| Compound | Symmetry | Case | Method | Computed VBM–CBM gap [eV] |
|---|---|---|---|---|
| K4Li2AlGaP4 | I222 | +1.5% biaxial strain in the (001) plane | HSE06 | 2.36 |